Calculated properties

With the study of a defect in HSE06 (in r²SCAN+rVV10's lattice, along one configuration coordinate), we obtain for antimony replacing tellurium in Be2TeSe [Pna21] a defect PL FWHM (HSE06, 300 K) of 0.36 eV and an electron–phonon coupling strength S_HR of the defect from HSE06 of 6.7.